DFT results

reaction Co(iPr-amd)* + O* → Co* + CH3CH(CH3)NC(CH3)(O)NCH(CH3)CH3* on Co(0001), iPr-amd: N,N'-diisopropylacetamidinate
functional: rev-vdW-DF2
remark: this method missed its lab check; the path's real top is probably higher; only an estimate, as no saddle converged
activation barrier with respect to the separately adsorbed reactants: 2.01 eV

Ni(CH₂CHCH₂)* + O* → Ni(CH₂CHCH)* + OH* step on the (111) surface of Ni
functional: RPBE//rev-vdW-DF2
activation barrier with respect to the separately adsorbed reactants: 1.72 eV

CH₃C(O)O* + O* → CH₂C(O)O* + OH* step on the (100) surface of Rh
functional: rev-vdW-DF2
remark: this method missed its lab check
activation barrier with respect to the separately adsorbed reactants: 0.98 eV

reaction H2* + Cl* → HCl* + H* on Si-terminated C54-TiSi2(111) precovered with 10.3 Cl per nm², periodic surface cell of 1.36 square nanometres
functional: r2SCAN+rVV10//rev-vdW-DF2
remark: the same calculation in rev-vdW-DF2 missed its lab check on clean surfaces' barriers; the surface itself rearranges; the layer rearranges into a lower form than its reference; an adsorbed state may be short-lived; the layer has a lower arrangement that the search missed; the barrier may be far too high, as the path may not begin at the reactant's lowest pose; may include a further rebuilding of the surface; a lower path, on which other bonds change too, may exist
activation barrier with respect to the separately adsorbed reactants: 1.58 eV
activation energy of the reverse reaction from the separately adsorbed products: 1.34 eV

reaction of adsorbed N₂H₄ with adsorbed Cl to give adsorbed NH₂NH and adsorbed HCl on Ir(111) pre-covered with 7.8 Cl atoms per nm², periodic surface cell of 1.03 square nanometres
functional: rev-vdW-DF2
remark: this method missed its lab check on clean surfaces' barriers; the layer rearranges into a higher form than its reference, and a lower one may exist; the barrier may be too high, as the path starts above the reactants' lowest state; the search may have missed a lower arrangement of the layer
activation barrier with respect to the separately adsorbed reactants: 1.12 eV

the reaction Mo(CH2CHCH2)Cp(CO)2* + O* → Mo(cyclo[CCHCHCHCH])(CH2CHCH2)(CO)2* + OH* on Mo(321) precovered with 10.8 O per nm², 1.67 nm² cell
functional: r2SCAN+rVV10//rev-vdW-DF2
remark: the same calculation in rev-vdW-DF2 missed its lab check on clean surfaces' barriers; an adsorbed state may be short-lived; it may split as it lands
activation barrier with respect to the separately adsorbed reactants: 1.86 eV

the reaction Ru(CH3CH(CH2)CH3)Cl(CO)3* + H* → RuCl(CO)3* + CH3CH(CH3)CH3* on Al/Ru-terminated RuAl(110)
functional: RPBE//rev-vdW-DF2
remark: a ligand is bound by another atom than usual; a much lower path may exist
activation barrier with respect to the separately adsorbed reactants: 1.56 eV

NH₃* + I* → NH₂* + HI* step on the (110) surface of W
functional: optB88-vdW//rev-vdW-DF2
remark: the same calculation in rev-vdW-DF2 missed its lab check; a lower path, on which other bonds change too, may exist
activation barrier with respect to the separately adsorbed reactants: 2.10 eV